Fe5 Ni3 (I4/mmm, #139)
functional: r2SCAN
volume: 11.5 Å³ per atom

Al1 Co3 Nb2 (P4/mmm, #123), (110) plane strained biaxially by +3%
functional: r2SCAN
volume: 13.3 Å³ per atom